DFT results

formula & case & theory & remark & min. Al-O bond distance [Å] & largest bonded Al–O distance [Å] & aluminum–oxygen bond distance to the adsorbate [Å] \\
\hline
α-Al$_{2}$O$_{3}$ with a hydroxylated (1-102) facet carrying terminal OH at 4.1 nm⁻² and bridged OH at 4.1 nm⁻² & surface Al atom (bonded to 4 O, and to O of the adsorbate; 0.7 Å below the adsorbate-free surface's top heavy atom) beside intact adsorbed acetic acid, adsorbed at a surface density of 0.82 × 10¹⁴ per cm² & r²SCAN+rVV10 & a bond of the surface opens & 1.82 & 2.10 & 1.78 \\